Computed values

crystal, symmetry, system, measured, functional, calculated band gap E_g [eV]
germanium disulfide (GeS₂), -, ultrathin sheet, -, GGA-PBE, 1.35
orthorhombic Cu₂SiP₂, "Pmmm, orthorhombic", under 20 GPa pressure, -, r²SCAN, 0.00
cubic calcium zirconate, "Pm3̄m, cubic", under 6 GPa pressure, -, GGA-PBEsol, 3.35
hexagonal MgZnO₂, "P6̄m2, hexagonal", -, "Mg0.5Zn0.5O (alloy): band gap 4.5 eV (film, metastable solid solution)", HSE, 2.89
LaRe3Si2, P6/mmm, -, -, GGA-PBEsol, 0.00
trigonal ZrSi₃O₈, "P3, trigonal", -, -, GGA-PBE, 5.09
monoclinic Zn₂GeSiN₄, "P2₁, monoclinic", "uniaxial strain ∥ [100]: -3%, transverse dimensions constant", -, rSCAN, 3.11
cubic PbRuO₃, "Pm3̄m, cubic", -, -, RPBE, 0.00
rhombohedral Co₂Ni₃Cu₂, "R3m, rhombohedral", -, -, AM05, 0.00
orthorhombic HfZrTi₂O₈, "C222, orthorhombic", +2% equibiaxial strain in (100), -, HSE, 3.76
Cd₃ZnF₈, -, ultrathin sheet, -, HSE06@PBE, 6.21
hexagonal Ba₂Ag₂CSe, "P6̄m2, hexagonal", under 0.5 GPa pressure, -, GGA-PBE, 0.00
rhombohedral Zr₂Fe₂AsI, "R3m, rhombohedral", under +2.4% shear between [11̄00] and [0001], -, GGA-PBE, 0.53
TaNb3Te8, P2/m, -, -, r²SCAN, 0.00
orthorhombic Zr₃TiO₈, "C222, orthorhombic", -, -, HSE, 4.57
rhombohedral Fe₂InO₄, "R3̄m, rhombohedral", "spin-polarized, FM", -, GGA-PBE, 0.00
rhombohedral Mg₂Zn₂SeTe₃, "R3m, rhombohedral", -, -, GGA-PBE, 1.23
hexagonal CoPtAl₆, "P6̄m2, hexagonal", -, -, GGA-PBE, 0.00
trigonal Sn₂PbS₃, "P3̄m1, trigonal", -, -, GGA-PBE, 0.00
orthorhombic MgHfTiO₅, "Amm2, orthorhombic", -2% equibiaxial strain in (100), -, GGA-PBEsol, 3.12
monoclinic Mo₄SSe₃Te₄, "Pm, monoclinic", "uniaxial strain ∥ [010]: -2.4%, transverse dimensions constant", -, rev-vdW-DF2, 0.29
AuSbTe2, R3m, "-1.5% biaxial strain in the (0001) plane, other dimensions held", -, DFT-LDA, 0.00
SiSSe, P3m1, -, -, DFT-LDA, 0.48
trigonal WMo₃Se₂Te₆, "P3m1, trigonal", +1.2% equibiaxial strain in (0001), -, rVV10, 0.19